DFT results

crystal  space group  case  method  result
monoclinic magnesium metastannate  #11  -3% (001) biaxial strain  MACE-MPA-0+D3(BJ) (machine-learned potential)  volume per atom 13.3 Å^3/atom
tetragonal AgAuCo4Hf2  #139  -  PET-OMat-S (machine-learned potential)  Voigt–Reuss–Hill shear modulus 86.93 GPa; E_VRH 222.0 GPa; maximum zone-centre phonon frequency ω_max of the modelled cell 234.8 cm⁻¹; enthalpy of mixing ΔH_mix from the P4/mmm end members HfCo2Au and HfCo2Ag -3.029 meV/atom; isotropic Poisson ratio (VRH) 0.277; longitudinal wave velocity of the polycrystalline aggregate 4.662 km s⁻¹
monoclinic S5SeW2Zr  #8  at 1.5 gigapascals  rVV10  lowest zone-centre optic mode frequency (negative when imaginary) 48.75 cm⁻¹
Ra2AsI  R-3m  -3% uniaxial strain along [11-20]  PBEsol  E_strain 3.827 meV/atom; uniaxial stress σ (positive in tension) -0.926 GPa
Ag2CdPbS2Se2  Fmm2  +1.2% shear strain between [100] and [010]  v2-sregTM  calculated E_gap 0.00 eV
rhombohedral BrIN2Sr4  #166  -  r²SCAN+SOC  volume per atom 25.8 Å^3/atom
rhombohedral magnesium hafnate  #155  -  PBEsol+U  volume per atom 12.2 Å^3/atom
monoclinic AuCsSeTe2  #15  -  PET-OMat-S (machine-learned potential)  shear sound speed (polycrystalline) 0.871 km s⁻¹; Debye characteristic temperature from elastic data 84.83 K
TiRhBi  F-43m  -  PBEsol  reciprocal of the direction-averaged inverse hole effective mass 0.612 mₑ; Voigt–Reuss–Hill shear modulus 44.71 GPa; E_VRH 121.2 GPa; elastic stiffness constant C11 201.4 GPa; elastic stiffness constant C12 108.2 GPa
trigonal MgSe2Zn  #156  at 1.5 gigapascals  HSE06  calculated minimum direct band gap 2.859 eV
orthorhombic SiZn3  #47  -  PBEsol  volume per atom 14.4 Å^3/atom
NbGe  P63/mmc  -  r2SCAN  DOS within ~0.2 eV of E_F 0.884 states/eV per atom; average Fermi velocity 4.614 10⁵ m/s; Drude ħω_p (rms average over x, y and z) 5.832 eV; free-carrier plasma energy in the ab plane 5.277 eV; c-axis Drude plasma frequency 6.806 eV; (ρλ)_avg over directions 7.778 10⁻¹⁶ Ω m²